We ran OFR2 on a neutral Y vacancy (next to 12 Mg and 4 Y) in CaMg8Y3 (P3m1) (36-atom cell, from the pure elements) (remark: doubtful: it includes the strain energy of another functional's geometry) and found that its defect formation energy is 2.02 eV.
We ran N12 on a neutral vacant Sn site (VSn) (11-fold site) in Au3Ca2Sn2 (C2/m) (pure-element reservoirs, 42-atom supercell) (remark: doubtful: it includes the strain energy of another functional's geometry) and found that its defect formation energy is 2.24 eV.
When a neutral Cu-on-Ag antisite (site 1 of 3) in AgCu2 (Cm) (36-atom cell, Cu-rich) is calculated with MACE-MPA-0 (machine-learned potential), the defect formation energy is 0.32 eV.
We ran r²SCAN+SOC on a neutral vacant Mo site (VMo) in C6MoNb2W3 (Pmm2) (pure-element reservoirs, 48-atom supercell) (remark: doubtful: it includes the strain energy of another functional's geometry) and found that its defect formation energy is 5.16 eV.
When a neutral In vacancy in InGaAl2P4 (P-4m2) (32-atom cell, from the pure elements) is calculated with SevenNet-l3i5 (machine-learned potential), the defect formation energy is 3.47 eV.
When a neutral Ga vacancy (next to 2 As, 1 P and 1 Sb) in Ga4P2AsSb (Pm) (32-atom cell, from the pure elements) is calculated with DFT-LDA (remark: doubtful), the defect formation energy is 2.07 eV.
We ran hybrid DFT (HSE06) on the neutral Sn self-interstitial (Sn(i)) in Ga2Mg3O8Sn (Cm) (pure-element reservoirs, 28-atom supercell) and found that its defect formation energy is 7.76 eV.
We ran vdW-DF-cx on a neutral vacant Ti site (VTi) (site 1 of 2) in Ir2TaTi5 (P-4m2) (pure-element reservoirs, 32-atom supercell) (remark: doubtful: it includes the strain energy of another functional's geometry) and found that its defect formation energy is 3.17 eV.